Computed values

Task: estimate the HSE06 result for β-carborundum.
Answer: distance from Si to C (the 4 nearest C) 1.88 Å and stretching force constant between Si and C (the 4 nearest C) 10.5 eV/Å²